rock salt MgO, Au-on-Mg substitution (Au_Mg), charge 0, spin 1/2, about D4h symmetry, nucleus: Mg with 6 O at 2.09 to 2.12 Å, 2.99 Å from the atom with the most spin, mean of 4 alike | DFT-HSE06 (remark: the isotropic part lacks core polarization) | principal value of A(²⁵Mg) with the lowest magnitude 0.58 MHz | ²⁵Mg A-tensor eigenvalue ranked second by absolute value 0.82 MHz | ²⁵Mg HFC principal component Aii (largest in magnitude) 0.95 MHz